HSEsol predicts that PbSn3Te4 (#221) has a calculated lowest direct bandgap of 0.11 eV, a density of 7.03 g/cm^3 and a decomposition energy ΔEd (compound minus competing phases) of 6 meV/atom.

r²SCAN predicts that antipovite (Cu5O10P2) has a calculated lowest direct bandgap of 1.10 eV.